{"compound": "Ca2AuO2Br", "space_group": "R-3m, No. 166", "system": "(0001)-plane biaxial strain: -3%", "method": "r2SCAN", "lattice constant a [Å]": 3.683, "lattice constant c [Å]": 29.16, "density [g/cm³]": 5.656, "mean distance to the nearest neighbour [Å]": 2.260, "shortest distance from O to its first shell of neighbours [Å]": 2.016, "longest distance from O to its first shell of neighbours [Å]": 2.213}